{"formula": "NiFeP", "sg": "P21/m", "xc": "DFT-r2SCAN", "formation energy from the elements [eV per atom]": -0.4}
{"formula": "InCo2Np2", "sg": "P4/mbm", "xc": "DFT-r2SCAN", "formation energy from the elements [eV per atom]": -0.1}
{"formula": "BeLiN", "sg": "F-43m", "xc": "DFT-r2SCAN", "formation energy from the elements [eV per atom]": -0.8}
{"formula": "Mg2BaN2", "sg": "I4/mmm", "xc": "r²SCAN+rVV10", "formation energy from the elements [eV per atom]": -0.8}
{"formula": "PdCoFe2", "sg": "Fm-3m", "xc": "DFT-r2SCAN", "formation energy from the elements [eV per atom]": 0.0}
{"formula": "Ba2CuO2Cl2", "sg": "I4/mmm", "xc": "DFT-r2SCAN", "formation energy from the elements [eV per atom]": -2.3}
{"formula": "LaSI", "sg": "P63mc", "xc": "r²SCAN+D4", "formation energy from the elements [eV per atom]": -2.1}
{"formula": "Sr2YAgSe4", "sg": "Cmmm", "xc": "DFT-r2SCAN", "formation energy from the elements [eV per atom]": -1.8}
{"formula": "hexagonal CrH", "case": "no spin", "xc": "DFT-r2SCAN", "formation energy from the elements [eV per atom]": 0.1, "experiment": "CrH (P63/mmc): formation enthalpy -6 kJ/mol, or -0.031 eV/atom (298 to 423 K)"}
{"formula": "double perovskite CoCa2TeO6", "xc": "DFT-r2SCAN", "formation energy from the elements [eV per atom]": -2.1}
{"formula": "CrBiSr3O3", "sg": "P63/m", "xc": "DFT-r2SCAN", "formation energy from the elements [eV per atom]": -2.3}
{"formula": "RbMnH3", "sg": "Pm-3m", "xc": "r²SCAN+rVV10", "formation energy from the elements [eV per atom]": -0.2}
{"formula": "ScLiTe2", "sg": "R-3m", "xc": "r²SCAN+rVV10", "formation energy from the elements [eV per atom]": -1.4}
{"formula": "Ba2La2ZnW2O12", "sg": "R-3", "xc": "DFT-r2SCAN", "formation energy from the elements [eV per atom]": -3.0}
{"formula": "PdBiO2Br", "sg": "P4mm", "case": "no spin", "xc": "r²SCAN+rVV10", "formation energy from the elements [eV per atom]": -0.8}
{"formula": "HgAg2O2", "sg": "C2/m", "xc": "r²SCAN+rVV10", "formation energy from the elements [eV per atom]": -0.2}